With r²SCAN+rVV10, we obtain for Ba2CeAlS5 (space group Cmc21) a net magnetic moment of 0.00 μB per atom.
With r²SCAN with spin–orbit coupling, we obtain for monoclinic Na₂UTe₂O₁₀ (space group C2/m, no. 12) a valence spin splitting of 0.00 meV, a valence spin splitting coefficient α of 0.00 eV Å, a conduction spin splitting of 0.00 meV and a conduction spin splitting coefficient α of 0.00 eV Å.
With r²SCAN+U+rVV10, we obtain for manganese gallium iodide (MnGa<sub>2</sub>I<sub>8</sub>) (space group C2/m, No. 12) a largest spin moment within a sphere of 4.62 μB.
With r2SCAN meta-GGA, we obtain for ScNiIn<sub>2</sub> intermetallic (space group Cmcm, No. 63) a permittivity at 633 nm (ε1) of -0.12 and a permittivity at 633 nm (ε2) of 18.
Calculations on Nb<sub>3</sub>GeB (space group Cmcm, No. 63) with r2SCAN meta-GGA yield a volume of 15.3 Å³ per atom.
Calculations on Pt2Cu2Zn7 (space group Imm2) with r2SCAN meta-GGA yield a colour CIELAB (L*) of 81, a colour CIELAB (a*) of 4, a colour CIELAB (b*) of 5 and a colour CIELAB (C*) of 7.
Calculations on CsCeNb2O7 (space group P4/mmm) with r²SCAN+U yield a computed band gap of 0.59 eV.
With HSE06 hybrid DFT, we obtain for C<sub>12</sub>H<sub>12</sub>N<sub>2</sub>O<sub>2</sub>S<sub>2</sub> (space group P2<sub>1</sub>/c, No. 14) a computed least direct gap of 3.83 eV and a computed band gap with spin-orbit coupling of 3.83 eV.
With r2SCAN meta-GGA, we obtain for strontium nickel nitride (Sr<sub>2</sub>NiN<sub>2</sub>) (space group I4/mmm, No. 139) a shear modulus of 40.7 GPa, a Young's modulus of 104 GPa, a Poisson ratio of 0.28, a density of 4.79 g/cm³, a hydrostatic bulk modulus of 76.5 GPa and a universal anisotropy index of 0.64.
With r²SCAN shifted to the HSE06 gap, we obtain for K2Pd(SCN)4 (space group P21/c) a refractive index at long wavelengths of 1.94, an electronic permittivity of 3.75, a refractive index at 589 nm of 2.03, a birefringence at long wavelengths of 0.494, a birefringence at 589 nm of 0.592 and a Abbe number of 12.
Calculations on V5Sb(PO4)6 (space group P1) with r²SCAN+U yield an energy above hull of 92 meV/atom, a density of 3.62 g/cm³ and a formation energy with spin-orbit coupling of -2.405 eV/atom.
Calculations on potassium barium neptunium sulfide (KBa<sub>2</sub>NpS<sub>5</sub>) (space group Immm, No. 71) with r²SCAN+rVV10 shifted to the HSE06 gap yield a refractive index at 589 nm (along a) of 2.36, a refractive index at 589 nm (along b) of 2.85 and a refractive index at 589 nm (along c) of 2.49.
With r2SCAN meta-GGA, we obtain for BaRh5As3 (space group Cmcm) a colour CIELAB (L*) of 79, a colour CIELAB (a*) of 1, a colour CIELAB (b*) of 2 and a colour CIELAB (C*) of 2.
With r²SCAN+U, we obtain for LaCuNb<sub>2</sub>O<sub>7</sub>Cl (space group P4/mmm, No. 123) an energy above hull of 46 meV/atom and a density of 5.05 g/cm³.
With r2SCAN meta-GGA, we obtain for zircon-type ScPO4 (space group I41/amd) a hole mass (in the ab plane) of 1.9 m_e and a hole mass (along c) of 7.6 m_e.
Calculations on magnesium manganese ruthenium carbide (MgMnRu<sub>2</sub>C) (space group P4/mmm, No. 123) with r2SCAN meta-GGA yield a field gradient Vzz (Mg) of -0.73 ×10²¹ V/m², a field gradient's asymmetry (Mg) of 0.01, a quadrupole coupling size (Mg) of 3.53 MHz, a highest NQR line (Mg) of 1.06 MHz, a field gradient Vzz (Mn) of -10.1 ×10²¹ V/m² and a field gradient's asymmetry (Mn) of 0.33.